Simulation summary

formula; space group; theory; remark; formation energy from the elements [eV atom⁻¹]
Pt₅Mg; Cmmm, orthorhombic; optB88-vdW; doubtful: it includes the strain energy of another functional's geometry; -0.4